| formula | system | theory | remark | result |
|---|---|---|---|---|
| unsupported (111) nanosheet comprising 5 cationic layers of orthorhombic Pbcn-Hf0.5Zr0.5O2 | indexed on a 4.9 × 5.7 × 5.2 Å cell, Hf and Zr in alternate planes, in-plane lattice relaxed, with areas as cut, bare | r2SCAN+rVV10 | not checked against measurements; the film left that phase as it relaxed, and what it became depends on the search; the k-mesh can miss a band edge | ionisation energy (mean of both faces) 7.17 eV; electron affinity (mean of both faces) 2.59 eV; theoretical band gap (counting any surface states) 4.57 eV |
| isolated slab with 8 metal-atom layers built from bulk P21/c ZrO2 in the (-101) orientation | with 4 H2O taken up on each face per 35 Å² cell | one-shot HSE06 on r2SCAN+rVV10 orbitals and geometries | not checked against measurements; some molecules are loosely bound and turn easily; sensitive to the arrangement of H; the k-mesh can miss a band edge | ionisation energy (mean of both faces) 7.76 eV; electron affinity (mean of both faces) 2.34 eV |
| free-standing (111) slab of polar orthorhombic (Pca21) HfO2 with 10 cation layers | polar axis c, with 4 H2O taken up on each face and 1 × (H⁺ taken off on the positive face and H⁺ added on the negative face) per 45 Å² cell | one-shot HSE06 on r2SCAN+rVV10 orbitals and geometries | this method missed its lab check; some molecules are loosely bound and turn easily; sensitive to the arrangement of H; the k-mesh can miss a band edge | ionisation energy (from the bulk band edge, polarization's positive face) 7.15 eV; ionisation energy (from the bulk band edge, polarization's negative face) 5.83 eV |